Simulation summary

Yb3Fe5O12 (Ia-3d, no. 230)
functional: DFT-r2SCAN
density: 7.15 g/cm³
energy above competing phases: -10 meV/atom
cohesive energy: 5.56 eV/atom
expt.: density 7.06 g/cm³ (garnet, X-ray density)

Y6AgS4 (Cmcm)
functional: DFT-r2SCAN
elongation of the equilibrium shape: 1.13
flatness of the equilibrium shape: 1.063
share of the equilibrium shape on its main form of face: 50 %
mean surface energy of the equilibrium shape: 0.93 J/m²
formation energy of a 5 nm particle: -1.555 eV per atom
sphericity of the equilibrium shape: 0.89

Ti2V2C3 (C2/m, no. 12)
functional: r2SCAN+rVV10
formation energy: -0.84 eV/atom

Hf3BN2 (P-3m1)
functional: DFT-r2SCAN
bulk modulus: 232 GPa

trirutile iron tellurate
functional: DFT-r2SCAN
shear modulus: 98 GPa
Young's modulus: 252 GPa

Sm2W2C3 (C2/m, no. 12)
functional: DFT-r2SCAN
density: 10.82 g/cm³
energy above competing phases: -33 meV/atom
states at Fermi level: 0.24 per eV per atom

HfNbO4 (C2/m, no. 12)
functional: DFT-r2SCAN
shear modulus: 99 GPa
Young's modulus: 257 GPa

Ti8O13(11-23) slab (R-3, no. 148)
functional: DFT-r2SCAN
ionization energy: 3.70 eV

CaIrBe (P4/nmm), (001) surface
functional: r2SCAN+rVV10
surface energy: 0.39 J/m2

magnesium nitride chloride (R-3m, no. 166)
functional: r2SCAN+rVV10
density: 2.95 g/cm³
energy above competing phases: -9 meV/atom
cohesive energy: 3.88 eV/atom

Ti8Si(110) slab (I4/mmm, no. 139)
functional: RPBE
adsorption energy of H by RPBE: -0.847 eV

Sc2Pd3Ag3(0001) slab (P63/mmc, no. 194)
functional: RPA, on RPBE's structures
adsorption energy of H in the RPA: -0.45 eV

Cr3GaN(100) slab (P-4m2, no. 115)
functional: DFT-r2SCAN
surface energy: 1.45 J/m2

SrNb2O4 (Pbcm, no. 57)
functional: G0W0 with spin-orbit coupling
computed band gap: 1.92 eV

silicon disulfide (P21/c, no. 14)
functional: r2SCAN+rVV10
formation energy: -0.75 eV/atom
expt.: SiS2 (Ibam): formation enthalpy -250.6 kJ/mol (298 K)

Zn17CrW18N36 (C2/m, no. 12)
functional: DFT-HSE06
computed band gap: 0.94 eV